We ran r²SCAN+rVV10 on substitutional B on the Al site at the 180° domain wall lying in the (21-30) plane of wurtzite AlN (an IDB* with a kink every 2½ cells, whose step moves those kinks, charge 0, one defect per 123 Å² of wall) and found that its shortest bond of B (at its best place at the wall) is 1.64 Å, its Bader charge of B (at its best place at the wall) is 2.20 e, its shortest bond of B (in its preferred domain) is 1.66 Å and its Bader charge of B (in its preferred domain) is 2.18 e. We ran LAK on r²SCAN geometries on an O atom (bonded to 1 In and 2 Ga; 2.60 Å from the defect) at an O vacancy holding one H (charge -1; as H on metal; the missing O was bonded to 3 In and 1 Ga; nearest metals Ga at 1.4 Å, In at 2.0 Å, In at 2.5 Å, In at 3.6 Å and Ga at 3.9 Å) in amorphous In-Ga-Zn-O (In:Ga:Zn = 3:1:1) (remark: such values missed their lab check; a learned potential made the glass; metals trap two of the electrons, and in HSE06 such forms are almost never as stable as charge +1) and found that its quadrupole coupling C_Q of ¹⁷O is 5.76 MHz. We ran RPBE//rev-vdW-DF2 on the reaction BH3* → BH2* + H* on Ru(0001) precovered with 2.5 acac per nm² (1.59 nm² cell, acac: acetylacetonate) (remark: not checked against measurements) and found that its reaction energy (each species adsorbed separately) is -0.09 eV. We ran r²SCAN + spin-orbit coupling on Ba3Hg10In in Immm (r2SCAN structure, axes a < b < c) and found that its product ρλ of resistivity and mean free path (constant mean free path, along a) is 25.7 ×10⁻¹⁶ Ω m², its product ρλ of resistivity and mean free path (constant mean free path, along b) is 50.7 ×10⁻¹⁶ Ω m², its product ρλ of resistivity and mean free path (constant mean free path, along c) is 32.6 ×10⁻¹⁶ Ω m² and its product ρλ of resistivity and mean free path (constant mean free path, from the conductivity's mean over directions) is 33.6 ×10⁻¹⁶ Ω m². When a C atom (in C16H41HfN4; bonded to 3 H and C; 3.0 Å above the adsorbate-free surface's top heavy atom; one of 7 alike) of reacted Hf(NEt2)4 (turned into C16H41HfN4 (with H from the slab, on O)) on low-cristobalite SiO<sub>2</sub> (101) facet terminated by single silanols at 4.9/nm² (coverage 0.61 per nm²) is calculated with HSE06 ΔSCF on r²SCAN+rVV10 geometries (remark: not checked against measurements; other products may be lower), the core-level C 1s binding-energy shift (relative to C bonded to 3 H and C in gaseous Hf(NEt2)4) is -0.20 eV. When an In atom (neighbours O at 2.04, 2.06, 2.18, 2.29 and 2.56 Å; nearest metal Zn at 3.03 Å; 2.84 Å from the defect) at an O vacancy holding one H (charge 0; as H on metal; the missing O was bonded to 3 In and 1 Ga; nearest metals Ga at 1.9 Å, In at 2.3 Å, In at 2.5 Å, In at 2.8 Å and In at 2.9 Å) in InGaZnO<sub>4</sub> in a low-density amorphous state at 5.53 g/cm³ is calculated with DFT-r2SCAN (remark: a learned potential made the glass; this form is never the stable one in HSE06), the net s spin on the atom (in its PAW sphere) is 0.002 electrons, the net p spin on the atom (in its PAW sphere) is 0.004 electrons and the net d spin on the atom (in its PAW sphere) is 0.005 electrons. When a Cl atom (in Cl3Si; bonded to Si; one of 2 alike) of reacted SiCl4 (split into Cl3Si (on Al and Ni) and Cl (on Al and Ni)) on pristine NiAl(110) (coverage 1.08 per nm²) is calculated with r²SCAN ΔSCF on r²SCAN+rVV10 geometries (remark: not checked against measurements; other products may be lower), the core-level Cl 2p3/2 binding-energy shift (relative to Cl bonded to Si in gaseous SiCl4, after adding the adsorbate-free surface's work function) is -2.77 eV, the initial-state part of the Cl 2p3/2 shift (relative to Cl bonded to Si in gaseous SiCl4, after adding the adsorbate-free surface's work function) is -0.53 eV and the final-state (screening) part of the Cl 2p3/2 shift (relative to Cl bonded to Si in gaseous SiCl4, after adding the adsorbate-free surface's work function) is -2.24 eV. We ran LC-ωPBE-D3(BJ)/SMD//B3LYP-D4 on the aqueous cleavage of the Si-N bond of Si(NH2)3-NHSi(CH3)3 (a cluster model of SiCN) by water (helped by H3PO4) (3 further explicit waters, etchant at 1 mol/L, associative path) (remark: this method missed its lab check) and found that its Gibbs energy of the fourth transition state relative to the separated reactants (Si-O forms, 25 °C) is -31.4 kJ/mol, its Gibbs energy of the fourth intermediate relative to the separated reactants (adduct, 25 °C) is -68.1 kJ/mol, its Gibbs energy of the fifth intermediate relative to the separated reactants (adduct, 25 °C) is -85.3 kJ/mol, its Gibbs energy of the sixth transition state relative to the separated reactants (H transfer, 25 °C) is -85.4 kJ/mol, its Gibbs energy of the sixth intermediate relative to the separated reactants (adduct, 25 °C) is -112.8 kJ/mol and its Gibbs energy of the seventh transition state relative to the separated reactants (Si-N breaks, 25 °C) is -54.4 kJ/mol. We ran transition-state theory on optB88-vdW//r²SCAN+rVV10 on the reaction Ru(CO)3(dmbd·H)* + H2 → RuH(CO)3(dmbd·H)* + H* (with that H on an atom that held the fragment) on amorphous Ta2O5 with 4.7 OH per nm², carrying the product of O-H* + Ru(dmbd)(CO)3 → O-Ru(CO)3(dmbd·H)* (1.27 nm² cell, gas at 10 Pa) (remark: not checked against measurements; a by-product's leaving isn't counted; a product has no bond to the surface, and might desorb; one patch of a glass that a learned potential made; other bonds change too; the precursor's own reaction is doubtful; the product can fall back, so it assumes a further step that takes 1 s; the saddle may be that of another motion; the slab has a lower form; with estimated vibrations) and found that its log10 of the net rate per site in s⁻¹, ignoring competing reactions (150 °C) is -11.4, its log10 of the net rate per site in s⁻¹, ignoring competing reactions (250 °C) is -11.4, its log10 of the net rate per site in s⁻¹, ignoring competing reactions (350 °C) is -11.3 and its log10 of the net rate per site in s⁻¹, ignoring competing reactions (450 °C) is -11.3. When a rearranged bare (010)-oriented beta-Ga<sub>2</sub>O<sub>3</sub> surface that has adsorbed 2.9 × 10¹⁴ HF molecules/cm² (1.37 nm² cell) is calculated with r²SCAN+rVV10 (remark: a rebuilt layer, which a real surface needn't reach), the number of broken back bonds in the cell is 4. We ran scalar-relativistic r²SCAN on an isolated neutral F–Ca atom pair (lowest electronic state found, spin-unrestricted) and found that its net number of unpaired spins (1 Å apart) is 1, its net number of unpaired spins (1.1 Å apart) is 1, its net number of unpaired spins (1.2 Å apart) is 1, its net number of unpaired spins (1.3 Å apart) is 1, its net number of unpaired spins (1.4 Å apart) is 1 and its net number of unpaired spins (1.5 Å apart) is 1. We ran HSE06 on r²SCAN geometries on crystalline InGaZnO<sub>4</sub> (R3m) at a substitutional Ge doping level of 1.4×10²¹/cm³ (In-site fraction 11.1%) (crystal with Ga and Zn in separate layers, periodic array of neutral dopants, at the undoped r2SCAN lattice, no spin-orbit coupling) (remark: not checked against measurements) and found that its Fermi level above the conduction band edge (undoped host with as many electrons in rigid bands) is 1.329 eV and its density of states at the Fermi level (undoped host with as many electrons in rigid bands) is 2e+21 per eV per cm³.